Simulation summary

| compound | case | method | remark | result |
|---|---|---|---|---|
| TiO2 glass | reaction Ti-O + HF → Ti-F + H-O of one molecule with one Ti-O bond, site selected for a low-lying product state, Ti–O distance 1.79 Å, first shell of 5 O for the attacked Ti and 2 Ti for the leaving O, Ti–O–Ti = 138° | r2SCAN+rVV10 | this method missed its lab check on reaction energies; a learned potential made the glass; other bonds change too; the search is unsure in glasses with a metal; the attacked bond doesn't fully break | E(product) − E(empty glass) − E(free molecule) -1.33 eV |
| OH-terminated amorphous HfO2 (6.7 OH nm⁻²) | reaction [C2H5O]* + HfCl4 → Cl* + [C2H5O]HfCl3 at a full inhibitor layer of ethanol (bound by EtOH + OH* → C2H5O* + H2O; 5.9 per nm²), 1.19 nm² periodic slab model | rev-vdW-DF2//r2SCAN+rVV10 | not checked against measurements; in the adsorbed product the ligand only bridges to the surface; one patch of a glass that a learned potential made | ΔE_rxn (separated reactants → adsorbed products) -0.74 eV |
| the reaction CH3CHCHCH2* → CH2CHCHCH2* + H* on Ru(0001) | - | RPBE//rev-vdW-DF2 | not checked against measurements | reaction energy for separately adsorbed reactants and products -0.21 eV |
| clean (100) surface of TiN | reaction [C4H9O3P]H* + MoF6 → [C4H9O3P]MoF5* + HF at a full inhibitor layer of butylphosphonic acid (bound by BuPO3H2 → PC4H10O3* + ½ H2; 5.6 per nm²), less one molecule per cell,, 1.78 nm² periodic slab model | r2SCAN+rVV10 | not checked against measurements; other bonds change too | ΔE, separated reactants → separated products -2.35 eV |
| surface reaction CH2C(O)CHC_ads → CHC(O)CHC_ads + H_ads on single-crystal Mo(110) | - | RPBE//rev-vdW-DF2 | not checked against measurements | reaction energy for separately adsorbed reactants and products 0.08 eV |
| OH-terminated amorphous SiO2 (4.1 OH nm⁻²) | reaction O-H* + HfCl4 → O-HfCl3* + HCl at a full inhibitor layer of butylphosphonic acid (bound by BuPO3H2 + OH* → PC4H10O3* + H2O; 3.4 per nm²), 1.45 nm² periodic slab model | optB88-vdW//r2SCAN+rVV10 | not checked against measurements; one patch of a glass that a learned potential made; the separated products may be too high; the slab has a lower form | ΔE, separated reactants → separated products -0.12 eV |
| surface reaction SiI2(CH3)2_ads → SiI(CH3)2_ads + I_ads on single-crystal Cu(111) | - | RPBE//rev-vdW-DF2 | not checked against measurements; an adsorbate has partly split | reaction energy for separately adsorbed reactants and products -0.89 eV |
| the reaction COOH* → CO* + OH* on Rh(211) | - | optB88-vdW//rev-vdW-DF2 | not checked against measurements | reaction energy for separately adsorbed reactants and products -0.99 eV |
| bare C54-TiSi2(001) | etch step HBr(g) → Br (on 1 Ti) + H (on 1 Si and 1 Ti) (HBr breaking its H-Br bond), in-plane supercell area: 1.57 nm2 | RPBE//r2SCAN+rVV10 | not checked against measurements; the surface is metastable, as it has a lower form | ΔE from the separated reactants to the product -1.57 eV |
| NH2/NH-terminated amorphous Si3N4 (4.3 NH2/nm², 4.3 NH/nm²) | reaction N-H* + SiH2(NEt2)2 → N-SiH2(NEt2)* + HNEt2 (SiH2(NEt2)2 = bis(diethylamino)silane), 2.33 nm² periodic slab model | optB88-vdW//r2SCAN+rVV10 | not checked against measurements; its edge-sharing tetrahedra may be unusually reactive; one patch of a glass that a learned potential made; the slab has a lower form | ΔE_rxn (separated reactants → adsorbed products) -1.06 eV; ΔE, separated reactants → separated products -0.61 eV; desorption energy of the gaseous by-product 0.44 eV |
| hydrogenated amorphous silicon carbonitride (SiCN:H) with 39% H (modelled as Si36N22C28H54) | reaction Si-CH3 + H2O → Si-OH + CH4 of one molecule with one Si-CH3 bond, mean over 3 typical bonds | rev-vdW-DF2 on r2SCAN+rVV10 geometries | the same calculation in r2SCAN+rVV10 missed its lab check on reaction energies; the glass is a bond-switching model | E(reacted glass) + E(gas-phase by-product) − E(pristine glass) − E(gas-phase reactant) -1.12 eV |
| the reaction Ir(C2H5)F5* → Ir(C2H4)F5* + H* on Al/Ir-terminated IrAl(110) | - | r2SCAN+rVV10//rev-vdW-DF2 | this method puts whole depositions too far uphill | reaction energy for separately adsorbed reactants and products -0.61 eV |
| the reaction SiHBr3* → SiBr3* + H* on Si-terminated TaSi2(10-12) | - | r2SCAN+rVV10//rev-vdW-DF2 | not checked against measurements | reaction energy for separately adsorbed reactants and products -1.00 eV |
| CH2NH(ads) → CH2N(ads) + H(ads) on RhAl(110) with mixed Al/Rh termination | - | rev-vdW-DF2 | not checked against measurements | reaction energy for separately adsorbed reactants and products -0.37 eV |
| surface reaction NHNH_ads → NHN_ads + H_ads on single-crystal Ir(111) | - | optB88-vdW//rev-vdW-DF2 | not checked against measurements | reaction energy for separately adsorbed reactants and products -0.09 eV |
| 4H-polytype SiC, (0001) surface with bilayer steps, remaining dangling bonds terminated by H | reaction H(g) + NH2* → NH* + H2(g) (abstraction by a radical) at a surface C atom at a step's edge, H adsorbed on a neighbouring C atom, 2.62 nm² slab cell | HSE06-D3(BJ)//r2SCAN+rVV10 | not checked against measurements | energy of reaction between isolated reactants and isolated products -0.44 eV |
| splitting of chemisorbed COOH into adsorbed CO2 and a hydrogen adatom on Al-terminated θ-CuAl2(001) | - | RPBE//rev-vdW-DF2 | not checked against measurements | reaction energy for separately adsorbed reactants and products -0.47 eV |
| Au(111) with a terrace Br density of 0.9 per nm² | etch step *AuBr + *Br → AuBr2(g) (the Au is an adatom, and takes Br from the terrace), in-plane supercell area: 1.16 nm2 | r2SCAN+rVV10 | not checked against measurements | ΔE_rxn (to adsorbed products) -0.27 eV |
| Si(100)-2×1 with the dangling bond of every dimer atom saturated by one H | etch step (*Si)2(*SiH)SiI + HI(g) → (*Si)2SiI2 + *SiH2 (HI breaking the Si-Si dimer bond), lateral cell size: 1.18 nm² | rev-vdW-DF2//r2SCAN+rVV10 | not checked against measurements | reaction energy ΔEr (product relative to isolated reactants) -0.21 eV |
| hydroxylated bixbyite Y2O3(111), with 3.1 bridging OH per nm² | reaction OH* + EtSH → SEt* + H2O (surface group's replacement), 1.94 nm² cell | HSE06-D3(BJ)//r2SCAN+rVV10 | not checked against measurements; the product isn't quite the equation's | energy of reaction between isolated reactants and isolated products -0.54 eV; E(adsorbed products) − E(separated reactants), before desorption -1.08 eV; desorption energy of the gaseous product 0.55 eV |
| reaction SiH3SiH* → SiH3* + SiH* on Ni-terminated δ-Ni2Si(100) (axes b < a < c) | - | optB88-vdW//rev-vdW-DF2 | not checked against measurements | reaction energy for separately adsorbed reactants and products -0.54 eV |
| the reaction Co(EtCp)* → Co* + (EtCp)* on Co(0001) | - | optB88-vdW//rev-vdW-DF2 | this method puts whole depositions too far uphill | reaction energy for separately adsorbed reactants and products 0.35 eV |
| Al(CH3)2BrCl(ads) → Al(CH3)2Br(ads) + Cl(ads) on Al-terminated γ-TiAl(110) | - | RPBE//rev-vdW-DF2 | this method puts whole depositions too far uphill | reaction energy for separately adsorbed reactants and products 0.19 eV |
| W(OH)F4(a) → WF4(a) + OH(a) on the tungsten (110) surface | - | r2SCAN+rVV10//rev-vdW-DF2 | this method puts whole depositions too far uphill | reaction energy for separately adsorbed reactants and products -0.57 eV |